Crystal & Space group & System & Functional & Remark & γ$_{surf}$ [J/m²] \\
\hline
MoPt$_2$ & Immm, no. 71 & (0 0 1)-oriented surface, 16.5 Å film & optB88-vdW & doubtful: it includes the strain energy of another functional's geometry & 2.53 \\